formula  symmetry  case  method  remark  result
gas-phase reaction WO2F2 + NH3 → WO2F(NH2) + HF  -  -  PBE0-D3(BJ)  -  magnitude of the imaginary vibrational frequency at the first-order saddle point 156 1/cm; N···H separation in the TS structure for the bond undergoing scission 1.504 angstrom; W···F separation in the TS structure for the bond undergoing scission 2.415 angstrom; F-H distance of the forming bond at the TS 1.010 angstrom; W-N distance of the forming bond at the TS 2.041 angstrom
one Co atom on a free-standing trigonal-prismatic (1H) NbS$_2$ monolayer lacking one S atom in the upper face and the S atom directly beneath it  -  TS for passing through the sheet  rev-vdW-DF2  -  out-of-plane distance from the centre plane of the sheet 0.00 angstrom; net atomic charge of Co from Bader analysis -0.61 e; site-projected moment of Co (Hirshfeld scheme) 0.00 μB; net spin moment 0 μB; shortest Co-Nb distance 2.26 angstrom; deformation energy of the sheet 0.52 eV
zinc-blende GaP  F-43m  interstitial H, charge -1  PBEsol (partly with r²SCAN force constants) + T-matrix  not checked against measurements; the defect's scattering is probably a little low; a weak resonance can come from the cell's size  phonon frequency at the scattering resonance 1.5 THz
CH$_2$N* → CH$_2$* + N* on Co/Si-terminated CoSi(100)  -  -  r²SCAN+rVV10//rev-vdW-DF2  the same calculation in rev-vdW-DF2 missed its lab check; the slab's lower magnetic state isn't used  activation energy from the adsorbed reactant 1.37 eV
pair of neutral Co and Sb atoms in vacuum  -  unrestricted formalism, lowest electronic state obtained  scalar-relativistic MP2  less sure, as one determinant describes the pair poorly; unlike r2SCAN's  2M_S at R = 1.2 Å 0.00
beta-Si$_3$N$_4$  -  Pb-for-Si substitution (PbSi), lowest-energy configuration for each charge state  HSE06  not checked against measurements  (0/-2) charge transition level above the VBM at -1.5% hydrostatic volume change 3.172 eV; (0/-2) charge transition level above the VBM at +1.5% hydrostatic volume change 3.238 eV; thermodynamic transition level ε(0/-2) relative to the valence band maximum under -2% biaxial strain in the (001) plane 3.232 eV; thermodynamic transition level ε(0/-2) relative to the valence band maximum under +2% biaxial strain in the (001) plane 3.130 eV; ε(0/-2) − E$_{VBM}$ for the lowest-energy orientation under [100] uniaxial stress at -1% strain 3.157 eV; ε(0/-2) − E$_{VBM}$ for the lowest-energy orientation under [100] uniaxial stress at +1% strain 3.135 eV
first transition state in the aqueous cleavage of the Si-C bond of SiF3-CH3 (a cluster model of a low-k organosilicate) by acid hydrolysis with H3O⁺  -  2 further explicit waters, etchant at 1 mol/L, associative path; at this point: Si-O forms  ωB97M-V/SMD//B3LYP-D4  -  Wiberg bond index of the Si–C bond to the leaving group 0.85; net atomic charge of the silicon centre from intrinsic atomic orbitals 1.96 e; leaving-carbon IAO charge -0.94 e; Wiberg bond index of the forming Si–O bond 0.23
the product complex of the gas-phase protolysis InCp + HCOOH → In(HCOO) + CpH  -  singlet  r²SCAN-D4//ωB97X-D3(BJ)  not checked against measurements  relative enthalpy at 298 K (vs. separated reactants) -29.1 kJ mol⁻¹